compound	space group	method	remark	result
monoclinic C6H9Cl3O3	P21	r²SCAN with spin–orbit coupling	-	valence spin splitting 9 meV; conduction spin splitting 0.00 meV
monoclinic K3VMo3O13·2H2O	C2/m	r2SCAN	-	hole mass (at 7° from c) 20 m_e
triclinic C20H18N4	P-1	HSE06	-	computed least direct gap 2.88 eV; computed band gap with spin-orbit coupling 2.80 eV
tetragonal Co4LaBaAs4	P4/mmm	r2SCAN	-	states at the Fermi level 0.55 per eV per atom
monoclinic Co2TaB2	P21/m	r2SCAN	-	nearest neighbours (Co–B) 1.92 Å; nearest neighbours (Ta–B) 2.44 Å
monoclinic Ag3LaP2S8	C2/c	r2SCAN	-	nearest neighbours (P–S) 2.04 Å; nearest neighbours (Ag–S) 2.54 Å; nearest neighbours (La–S) 2.92 Å
orthorhombic Ga5Cu6La3	Immm	r2SCAN	-	unscreened plasma energy of free electrons 3.31 eV; least unscreened plasma energy over polarisations 2.97 eV; lowest plasmon 13.40 eV; plasmonic quality −ε1/ε2 at 633 nm 0.14; sunlight absorbed by an opaque piece 40 %; daylight through a 10 nm film 24 %
Er2O2(CN2)	P-3m1	HSE06	4f levels left out	computed least direct gap 5.24 eV
NaCl-type gallium telluride	-	r2SCAN	-	reflectance (450 nm) 55 %; reflectance (550 nm) 64 %; reflectance (633 nm) 51 %; reflectance (650 nm) 48 %
orthorhombic Co2Sc6Sb	Immm	r2SCAN	-	states at the Fermi level 0.62 per eV per atom
leningradite (V2Cu3PbO8Cl2)	-	r2SCAN	-	sizes of spin moments (with spin-orbit coupling, Cu) 0.66 μB
tetragonal ZnMgCaSr	P4mm	r2SCAN	-	quadrupole coupling size (Ca) 0.748 MHz; highest NQR line (Ca) 0.160 MHz; field gradient Vzz (Mg) -0.22 ×10²¹ V/m²; field gradient's asymmetry (Mg) 0.00; quadrupole coupling size (Mg) 1.04 MHz; highest NQR line (Mg) 0.312 MHz